Simulation summary

[DFT-r2SCAN] Rh3PtAl4 (P4/mmm): electronic DOS in a window of about ±0.4 eV centered on the Fermi energy = 0.293 states/eV per atom
[DFT-PBEsol] W3Ni2N (P4132), neutral N-on-Ni antisite, 24-atom cell: electronic DOS in a window of about ±0.4 eV centered on the Fermi energy = 0.577 states/eV per atom
[DFT (LDA)] MgGa6Al (P4/mmm): electronic DOS in a window of about ±0.4 eV centered on the Fermi energy = 0.373 states/eV per atom
[optB88-vdW] TiPtSe3Te (P3m1), rhodium substituting for platinum, 1 in 4: electronic DOS in a window of about ±0.4 eV centered on the Fermi energy = 0.573 states/eV per atom
[vdW-DF3-opt2] Nb4VC5 (C2/m): electronic DOS in a window of about ±0.4 eV centered on the Fermi energy = 0.425 states/eV per atom
[N12] Cu2In3 (P-3m1): electronic DOS in a window of about ±0.4 eV centered on the Fermi energy = 0.343 states/eV per atom
[DFT-r2SCAN] Ta2Nb4C3 (Cm), molybdenum substituting for niobium (site 4 of 4), 1 in 12: electronic DOS in a window of about ±0.4 eV centered on the Fermi energy = 0.344 states/eV per atom
[DFT-r2SCAN] TaMnIr2 (P4/mmm), lead substituting for tantalum, 1 in 8: electronic DOS in a window of about ±0.4 eV centered on the Fermi energy = 0.702 states/eV per atom, spin polarisation in the vicinity of the Fermi level = -16.34 %, net spin magnetization integrated over the cell = 21.58 μ_B, largest local spin magnetic moment μ_spin = 3.138 μ_B
[r²SCAN+D3(BJ)] TiV3O6 (R3m), neutral C interstitial, 30-atom cell (remark: doubtful): electronic DOS in a window of about ±0.4 eV centered on the Fermi energy = 0.319 states/eV per atom, spin polarisation in the vicinity of the Fermi level = 3.89 %, net spin magnetization integrated over the cell = 0.334 μ_B, largest local spin magnetic moment μ_spin = 1.603 μ_B
[r²SCAN+SOC] Zr4SnC2Sb (P-6m2), neutral zirconium vacancy (site 1 of 2), 32-atom cell: electronic DOS in a window of about ±0.4 eV centered on the Fermi energy = 0.377 states/eV per atom
[DFT-HSE06] Ti3MoRuCo (P4mm), niobium substituting for molybdenum, 1 in 4: electronic DOS in a window of about ±0.4 eV centered on the Fermi energy = 0.522 states/eV per atom
[DFT-PBEsol] Rh3Pt (Pm-3m): electronic DOS in a window of about ±0.4 eV centered on the Fermi energy = 1.478 states/eV per atom